DLPNO-CCSD(T)/CBS//B3LYP-D4 plus ωB97M-V/SMD solvation gives the aqueous cleavage of the Si-H bond of SiH(NH2)2-H (a cluster model of hydrogen-rich nitride or polysilazane) by F⁻ (3 extra explicit H2O, [etchant] = 1 M, associative pathway) (remark: this method missed its lab check) a G_rel of intermediate 3 (bond cleaved, new substituent on the central atom, 25 °C, zero at isolated reactants) of 37.7 kJ mol⁻¹, a Gibbs free energy of TS4 (Si–N cleavage and H transfer) relative to the separated reactants at 25 °C of 47.3 kJ mol⁻¹ and a G_rel of the product complex (25 °C, reference: infinitely separated reactants) of -46.7 kJ mol⁻¹. r2SCAN-D4/SMD//B3LYP-D4 predicts that the aqueous cleavage of the Si-O bond of Si(OH)F2-OSi(OH)3 (a cluster model of SiO2) by HO2⁻ (keeping its O-O bond) (3 further explicit waters, etchant at 1 mol/L, associative path) (remark: this method missed its lab check) has a Gibbs energy ΔG at 25 °C of the third intermediate (an adduct) referenced to infinitely separated reactants of -2.4 kJ mol⁻¹ and a G_rel of the product complex (25 °C, reference: infinitely separated reactants) of -45.6 kJ mol⁻¹.